* AsS2 (P21), Mo substitutional on S (site 8 of 8), 1 in 16: r²SCAN+rVV10 unit-cell edge length a 6.968 angstrom, lattice constant b 10.27 angstrom, cell parameter along the c axis 7.812 angstrom, average distance from the dopant site to its nearest neighbor 2.075 angstrom, change in cell volume per atom -1.271 %
* MgLaRhSi2 (I-4m2), Zn substitutional on Si, 1 in 10: r²SCAN unit-cell edge length a 4.170 angstrom, cell parameter along the c axis 10.92 angstrom, ⟨d⟩ from the doped site to its 5 NNs 2.612 angstrom, change in cell volume per atom 0.687 %
* RuRh2NiAl4 (Amm2), Li substitutional on Ni, 1 in 4: r²SCAN unit-cell edge length a 4.178 angstrom, lattice constant b 5.955 angstrom, cell parameter along the c axis 8.341 angstrom, ⟨d⟩ from the doped site to its 8 NNs 2.595 angstrom, change in cell volume per atom 0.817 %
* W2MoSe2Te4 (P-6m2): r²SCAN+rVV10 unit-cell edge length a 3.457 angstrom, cell parameter along the c axis 21.46 angstrom
* YAu2 (I4/mmm): r²SCAN unit-cell edge length a 3.725 angstrom, cell parameter along the c axis 9.016 angstrom [measured: a = 3.691, c = 8.959 Å (MoSi2 type)]
* WO2 (Fm-3m), In substituting for W, 1 in 8: r²SCAN unit-cell edge length a 4.938 angstrom, ⟨d⟩ from the doped site to its 8 NNs 2.295 angstrom, change in cell volume per atom 2.134 %
* BaAg3In4 (P4/mmm), Cs substituting for Ba, 1 in 4: r²SCAN unit-cell edge length a 4.773 angstrom, cell parameter along the c axis 9.191 angstrom, ⟨d⟩ from the doped site to its 16 NNs 3.768 angstrom, change in cell volume per atom 1.228 %
* wadsleyite (magnesium orthosilicate), Mn substitutional on Si, 1 in 8: HSE unit-cell edge length a 5.709 angstrom, lattice constant b 11.54 angstrom, cell parameter along the c axis 8.249 angstrom, ⟨d⟩ from the doped site to its 4 NNs 1.778 angstrom, change in cell volume per atom 1.025 %